When the initial uptake of bis(cyclopentadienyl)dihydridomolybdenum after the inhibitor (dimethylamino)trimethylsilane (100 Pa; a full layer wherever it stays) on Mo(110) (bare) against a-Si3N4 terminated by NH2 at 4.3 per nm² and NH at 4.3 per nm² (P_prec = 10 Pa) is calculated with transition-state theory on r²SCAN+rVV10 (no better than guessing on published processes) (remark: this method missed its lab check on sticking probabilities; first steps on ideal surfaces, not a film's selectivity; one patch of a glass that a learned potential made; the slab has a lower form; this approach missed its lab check on selectivity; uptake on Mo(110) is rough), the log10 uptake rate on Mo(110) minus log10 uptake rate on Si3N4 at 150 °C is 16.2, the log10 uptake rate on Mo(110) minus log10 uptake rate on Si3N4 at 250 °C is 13.2 and the log10 uptake rate on Mo(110) minus log10 uptake rate on Si3N4 at 350 °C is 11.2.